First-principles data

[r2SCAN+rVV10] hexagonal Y₄GaN₃ in P6₃/mmc: bulk modulus = 126 GPa
[GGA-PBEsol] Heusler Ni2HfAl in Fm-3m: bulk modulus = 174 GPa